Calculated properties

Within PBEsol, diffusion of the Ni vacancy along the coincidence interface of Si-terminated NiSi2(111) with O-terminated α-quartz SiO2(0001) (coincidence-site match of 7:4 surface cells, θ = 19.1°, SiO2 strain 2.4%, 2.4%) (remark: the same calculation in r2SCAN missed its lab check; an idealized interface; may depend on the cell's width) is found to have an E_segr vs the same defect in bulk NiSi2 (<0 = bound) of -1.60 eV.
diffusion of the interstitial C along the coincidence interface of Si-terminated NiSi2(111) with Ti-terminated TiN(111) (coincidence-site match of 7:12 surface cells, θ = 10.9°, TiN strain -2.8%, -2.8%) was studied in PBEsol (remark: the same calculation in r2SCAN missed its lab check; an idealized interface), where its E_segr vs the same defect in bulk NiSi2 (<0 = bound) equals -2.24 eV.